{"compound": "Cd₆ZnSb₂Te₄", "space_group": "C2", "method": "G0W0@r2SCAN (with r2SCAN's spin-orbit coupling added)", "calculated minimum direct band gap (G0W0+SOC) [eV]": 1.09, "calculated Eg,dir − Eg (G0W0+SOC) [eV]": 0.00}
{"compound": "LiCaYMg₃N₄", "space_group": "P3m1", "method": "r2SCAN+rVV10", "bulk modulus K [GPa]": 120}
{"compound": "TiCoPtGa", "space_group": "F-43m", "method": "r2SCAN", "remark": "the magnetic order is undecided", "net spin moment [μ_B/atom]": 0.50}
{"compound": "KSr₇Al₄Nb₄O₂₄", "space_group": "P-43m", "system": "neutral vacant O site", "method": "r2SCAN", "total magnetic moment difference (cell with one vacancy minus perfect cell) [Bohr magnetons]": 0.00}
{"compound": "Hf₂Te", "space_group": "P6₃/mmc", "method": "r2SCAN", "net spin moment [μ_B/atom]": 0.00}
{"compound": "Ba₃Y₂O₆", "space_group": "Cmce", "method": "HSE06", "calculated minimum vertical gap between the valence and conduction bands [eV]": 4.29}
{"compound": "Mg3SbN", "space_group": "Pm-3m", "system": "(100) surface", "method": "r2SCAN", "remark": "may be polar", "surface energy γ [J m⁻²]": 1.17}
{"compound": "wurtzite-derived orthorhombic ZnSnN₂", "space_group": "Pna2₁", "system": "(010) surface plane", "method": "r2SCAN", "remark": "on (010), N nearest to Sn, H to N", "NH₃ dissociation barrier relative to the adsorbed molecule at the r2SCAN level [eV]": 0.10, "transition-state energy ETS for dissociative adsorption of NH₃ (r²SCAN) [eV]": -1.43}
{"compound": "BaSr4O5", "space_group": "P-3m1", "method": "r2SCAN", "crystal density [g/cc]": 5.30, "decomposition energy (negative if stable) [meV per atom]": 8, "atomization energy per atom [eV atom⁻¹]": 5.27}
{"compound": "Ti₄Sn₁₄IrTaO₄₀", "space_group": "P-1", "method": "r2SCANh", "net spin moment [μ_B/atom]": 0.00}
{"compound": "UTaC2", "space_group": "P63/mmc", "method": "r2SCAN", "calculated bandgap energy [eV]": 0.00}
{"compound": "Cs2ZnO2", "space_group": "Ibam", "method": "r2SCAN+rVV10", "net spin moment [μ_B/atom]": 0.00}
{"compound": "Bi₂SeS₂", "space_group": "R-3m", "method": "r2SCAN+rVV10", "volume [A^3/atom]": 27.2}
{"compound": "GeSi7", "space_group": "P63mc", "method": "r2SCAN", "volume [A^3/atom]": 20.4}
{"compound": "CaZr₂O₂", "space_group": "R-3m", "method": "r2SCAN", "calculated bandgap energy [eV]": 0.00}
{"compound": "Sc3FeCo8", "space_group": "R3m", "system": "(0001) surface", "method": "r2SCAN", "r²SCAN adsorption energy of O [eV]": -1.82}